{"formula": "thermal atomic layer deposition of Pt on Pt(111) using PtF6, CH3CH2I and H2, pulsed in that order", "case": "doses: 10 Pa for 2 s then 100 Pa for 10 s then 100 Pa for 10 s, with 5 s purges", "xc": "a mean-field microkinetic model on rev-vdW-DF2 (worse than guessing on published processes)", "remark": "this model missed its lab check; etching; that may be false, as this functional puts deposition too far uphill", "net Pt growth per cycle (400 °C) [atoms/nm²]": -0.97}
{"formula": "thermally activated ALD of PtSi using Pt(CH2CHCH2)2/SiH2I2 cycles on PtSi(011) terminated by silicon (cell edges b < a < c)", "case": "doses: 10 Pa for 2 s then 100 Pa for 10 s, with 5 s purges", "xc": "a mean-field microkinetic model on rev-vdW-DF2 (worse than guessing on published processes)", "remark": "this model missed its lab check; growth from the precursor alone may be false; the model has no sink for the precursor's carbon, so any that stays limits growth; some by-products' volatility is assumed; no growth of PtSi; that may be false, as this functional puts deposition too far uphill", "net Pt growth per cycle (200 °C) [atoms/nm²]": 0.0053, "net Si growth per cycle (200 °C) [atoms/nm²]": 0.00}